formula & symmetry & system & theory & remark & result \\
\hline
a-In–Ga–Zn–O with cation ratio In:Ga:Zn = 1:1:4 & - & Ga atom (bonded to 4 O at 1.81 to 1.84 Å), sample 4, generated by quenching, no defect introduced & r2SCAN with semicore states & such values missed their lab check; a learned potential made the glass & ⁷¹Ga C_Q -12.7 MHz \\
free-standing (001) slab of tetragonal (P42/nmc) HfO$_2$ with 12 cation layers & - & indexed with a = 3.6 Å, b = 3.6 Å, c = 5.2 Å, no adsorbates & LDA on r2SCAN+rVV10 geometries & not checked against measurements & γ$_{surf}$ (mean of both faces) 1.75 J m⁻²; energy difference E − E$_m$ (m: bulk monoclinic P21/c phase) 346.7 meV per cation; energy of the uncleaved crystal above the bulk monoclinic phase (space group P21/c) 114.6 meV per cation; magnitude of the vacuum-level step across the film 0.00 eV \\
gas-phase reaction Al(dmap)(CH3)2 → Al(CH3N(CH2)CH2CH(CH3)O)(CH3) + CH4 & - & dmap: 1-dimethylamino-2-propoxide & ωB97M-V//PBE0-D3(BJ) & not checked against measurements & heat of reaction, ΔH, at 298 K 102.2 kJ mol⁻¹ \\
benzotriazole adsorbed on amorphous Si2N2O with 1.7 NH2, 3.4 OH and 3.4 NH per nm² & - & adsorbed without dissociation, 0.85/nm² & RPBE-D3//r2SCAN+rVV10 & not checked against measurements; one small patch, and a learned potential made the glass; the surface is metastable, as it has a lower form & adsorption energy, negative when adsorption is favourable -1.02 eV \\
porous methylated silica glass (SiCOH) containing two CH3 groups per three Si (modeled by Si$_{27}$C$_{18}$O$_{45}$H$_{54}$) & - & one HF molecule, solute at rest in its lowest-energy site in one amorphous cell, centred 2.62 Å from the nearest atom of the solute-free host, minimum solute–host separation r(H–O) = 1.66 Å & r2SCAN+rVV10 & the glass is a bond-switching model & molecular Bader charge -0.05 e; molecular bond length d 0.956 angstrom; largest shift in position of a host atom 0.23 angstrom; glass strain energy 0.06 eV \\
α-cristobalite SiO$_2$(101) surface with 4.9 single silanols/nm² & - & etch step (*CH2)SiF2(CH3) + HCl(g) → *CH3 + SiClF2(CH3)(g) (HCl breaking the last Si-C back bond), A$_{cell}$ = 1.63 nm² & r2SCAN+rVV10 & - & slab HOMO energy vs. vacuum after reaction, with any gas-phase product removed -7.98 eV; vacuum-aligned lowest unoccupied level of the product slab, free of gaseous products -1.35 eV; change in supercell dipole along the outward surface normal, from the pre-reaction surface to the post-reaction surface free of gaseous products 0.19 e Å \\
4H-SiC & - & Fe-for-Si substitution (FeSi), 4H polytype, charge +2, spin 1, on the hexagonal site of Si, about C3v symmetry, nucleus: C with 1 Fe at 1.91 Å and 3 Si at 1.92 to 1.93 Å, 1.91 Å from the atom with the most spin & hybrid DFT (HSE06) & may be spin-contaminated & isotropic HFCC for ¹³C -12.9 MHz; dipolar part of the ¹³C hyperfine interaction, (A∥ − A$_{iso}$)/2 -6.49 MHz; atomic spin population (Voronoi partitioning) -0.145 electrons; s-orbital spin population in the atom's PAW sphere -0.007 electrons; p-projected spin magnetization within the atom's PAW sphere -0.094 electrons \\
MoO₂F₂ + HCl → MoO(OH)ClF₂ (addition, gas phase) & - & - & ωB97M-V//ωB97X-D3(BJ) & not checked against measurements & reaction enthalpy ΔH$_r$ (298 K) -21.8 kJ mol⁻¹; reaction free energy ΔG at 100 °C and 1 bar 27.0 kJ mol⁻¹; reaction free energy ΔG at 200 °C and 1 bar 40.3 kJ mol⁻¹; reaction free energy ΔG at 300 °C and 1 bar 53.4 kJ mol⁻¹; reaction free energy ΔG at 400 °C and 1 bar 66.5 kJ mol⁻¹ \\
monoclinic (P21/c) ZrO$_2$:Si, 6.25% cation substitution, dopants in successive adjacent cation planes perpendicular to the polar phase's c direction & - & Zr$_{30}$Si$_2$O$_{64}$ cell at its equilibrium lattice parameters & r2SCAN+rVV10 & the monoclinic phase is strongly distorted & β angle 98.5 °; cell volume divided by the number of cation sites 35.04 Å^3 \\
gaseous AlCl3(NHMe2) & - & name: trichloro(dimethylamine)aluminium & r2SCAN-D4//ωB97X-D3(BJ) & not checked against measurements & vertical ionization energy 10.06 eV; IP_ad (cation is a complex of weakly interacting fragments) 9.38 eV \\
SiO2 on the polar faces of 4H-SiC (model 4) & - & C atom (bonded to 3 C at 1.63 to 1.64 Å and 1 Cl at 1.79 Å; bonded to the added Cl; 0.9 Å into the 4H-SiC from the interface at the Si face (0001) of 4H-SiC) at a C dangling bond (backed by three C, a C on a Si site of the top layer) with added Cl (charge 0; at the interface at the Si face (0001) of 4H-SiC) in a stack & HSE06 ΔSCF & atoms' shifts narrowly missed their lab check; one small model of the interface & C 1s core-level shift relative to the mean binding energy inside defect-free 4H-SiC 4.13 eV \\
CH$_3$N(a) → CH$_3$(a) + N(a) on the Co(0001) facet & - & - & RPBE//rev-vdW-DF2 & not checked against measurements & reaction energy for separately adsorbed reactants and products 0.40 eV \\
LaAlO$_3$ (perovskite) & - & (111) epitaxial film at a biaxial misfit strain of -2%, C2/m phase, pseudocubic axes chosen so that a ≤ b ≤ c & DFT-PBEsol & the same calculation in r2SCAN+rVV10 missed its lab check; r2SCAN+rVV10 missed a lab check of how strain shifts anatase's soft mode & frequency of the soft mode polarized along a 179 cm-1; b-axis soft-mode frequency 179 cm-1; soft-mode frequency (E ∥ c) 179 cm-1; soft-mode fraction of the ionic dielectric constant along a 0.50; relative contribution of the soft mode to the lattice dielectric constant along b 0.18; soft-mode fraction of the ionic dielectric constant along c 0.14 \\
diamond (C) & - & O at a substitutional site (OC), lowest-energy configuration for each charge state & hybrid DFT (HSE06) & the spin is unsure & (0/+) charge transition level above the VBM 2.12 eV; pressure coefficient of the energy separation from the VBM up to the (+1/0) level 10 meV/GPa; pressure coefficient of E$_C$ − ε(+1/0) -4 meV/GPa \\
Si–C bond cleavage by aqueous F⁻ in the low-k organosilicate cluster model SiF$_3$-CH$_3$ & - & associative attack at 1 molar etchant, with 2 more water molecules included explicitly & DLPNO-CCSD(T)/CBS//B3LYP-D4 plus ωB97M-V/SMD solvation & this method missed its lab check & Gibbs energy of activation at 25 °C taken as the largest increase from the reactants or any preceding minimum 138.7 kJ mol⁻¹; base-10 logarithm of the per-bond Eyring rate in s⁻¹ at 25 °C and an etchant concentration of 1 mol L⁻¹ -11.5 \\
CO on unpassivated GaAs(110) & - & adsorbed without dissociation, 0.74/nm² & RPBE-D3//r2SCAN+rVV10 & the same calculation in r2SCAN+rVV10 missed its lab check & adsorption energy, negative when adsorption is favourable -0.32 eV \\
an isolated pair of neutral Ge and Sr atoms & - & lowest electronic state found, head-on collision, by centre-of-mass energy & scalar-relativistic CCSD(T) & not checked against measurements & classical turning point at 1 eV 2.269 angstrom; classical turning point at 3 eV 2.042 angstrom; classical turning point at 10 eV 1.704 angstrom; classical turning point at 30 eV 1.409 angstrom; classical turning point at 100 eV 1.100 angstrom; classical turning point at 300 eV 0.838 angstrom \\
α-Al$_2$O$_3$ & R$\bar{3}$c, #167 & W-for-Al substitution (WAl), charge state 0, 3 unpaired spins, defect concentration 1e20 cm⁻³, isotropic average & HSE06 (partly with r2SCAN force constants) + T-matrix and Boltzmann transport & the same calculation in r2SCAN missed its lab check; leaves out scattering by the defect's spin or reorientation; may not be converged in the phonon mesh & reduction in lattice thermal conductivity at 300 K 34 %; 1/κ$_{defective}$ − 1/κ$_{pristine}$ at 300 K 14 m K/kW \\
cubic Y$_2$O$_3$ & Ia$\bar{3}$, #206 & pair made of a N-for-O substitution and the O vacancy (NO–VO), charge +1, atom: Y with 1 N at 2.17 Å and 4 O at 2.18 to 2.31 Å, 2.2 Å from the defect & DFT (r2SCAN) & - & net Bader charge on Y in the ground state 2.05 e; Bader charge difference Δq of Y (defective minus pristine crystal) -0.15 e \\
Ru(0001) (clean surface) & - & reaction HfCp(NMe2)3 → Hf(C5H5)(NMe2)2* + NMe2* (HfCp(NMe2)3 = (cyclopentadienyl)tris(dimethylamido)hafnium) at a full inhibitor layer of pivalic acid (bound by tBuCOOH → C5H9O2* + ½ H2; 3.8 per nm²), less one molecule per cell,, 1.57 nm² supercell, gas pressure 10 Pa & transition-state theory on rev-vdW-DF2//r2SCAN+rVV10 & not checked against measurements; the inhibitors move aside, over an unknown barrier; with estimated vibrations & log10 of the forward rate constant from the adsorbed state (s⁻¹) at 250 °C -9.9 \\
reaction CH$_2$CH* + O* → CH$_2$C* + OH* on the Rh(111) surface & - & - & harmonic transition-state theory on r2SCAN+rVV10//rev-vdW-DF2 & the same calculation in rev-vdW-DF2 missed its lab check on barriers; the slab's lower magnetic state isn't used & log10 of the forward rate constant in s⁻¹ at 200 °C, per site at unit coverages 1.6; log10 of the forward rate constant in s⁻¹ at 300 °C, per site at unit coverages 3.7; log10 of the forward rate constant in s⁻¹ at 400 °C, per site at unit coverages 5.2; log10 of the backward rate constant in site⁻¹ s⁻¹ at 300 °C and unit coverages 1.4 \\
gaseous Al(CH3CH(CH2)CH3)2F & - & 10 Pa in 100 Pa N$_2$ & unimolecular rate theory on PBE0-D3(BJ) & the same calculation in ωB97M-V missed its lab check on main-group rates & log10 of the summed rate of all one-step unimolecular decomposition pathways in s⁻¹ at 100 °C -3.1; log10 of the summed rate of all one-step unimolecular decomposition pathways in s⁻¹ at 200 °C 0.3; log10 of the summed rate of all one-step unimolecular decomposition pathways in s⁻¹ at 300 °C 2.5; log10 of the summed rate of all one-step unimolecular decomposition pathways in s⁻¹ at 400 °C 4.1; temperature at which the overall one-step unimolecular dissociation rate reaches 0.01 s⁻¹ 130 °C \\
gaseous Ni(dmap) & - & name: (1-dimethylamino-2-propoxo)nickel & r2SCAN-D4//ωB97X-D3(BJ) & not checked against measurements; a ground state's spin is unsure & EA_ad 0.50 eV; VDE (anion) 0.69 eV \\
CuAu-type InGaAs$_2$ & - & arsenic–gallium divacancy (VAs–VGa), In and Ga in alternate (001) planes (the real alloy is mostly random), charge -2, atom: Ga with 3 As at 2.41 Å, 3.0 Å from the defect & DFT (r2SCAN) & the vacancy's electrons may be shared out unevenly & net Bader charge on Ga in the ground state 0.60 e; Bader charge difference Δq of Ga (defective minus pristine crystal) -0.08 e \\